First-principles data

[r²SCAN+rVV10 with HSE06 band edges] cubic LaNi₂(100) on cubic MgTe₂(100) (remark: this method failed a lab check: a barrier's change between two metals on one substrate): φ_Bn = 0.357 eV, φ_Bp = 1.38 eV